First-principles data

PBEsol gives Ta2CN (No. 156) a volume per atom of 13.3 A^3/atom.

LDA predicts that Al2B3N2P3 (Cm) (-1.5% uniaxial strain along [010]) (remark: doubtful) has an energy difference ΔE with respect to the unstrained lattice of 2.739 meV per atom.